Computed values

Ga2Al3P5 in Cm | LDA | optical absorption threshold at 10 per micron 2.962 eV | R(589 nm) 31.38 % | n at 589 nm 3.547 | k (589 nm) 0.008 | n at 193 nm 1.190 | k (193 nm) 2.761
triclinic ordered Al1.5Ga0.5SeSTe in P1 | PBEsol (remark: doubtful: two programs disagree under PBEsol) | optical absorption threshold at 10 per micron 2.646 eV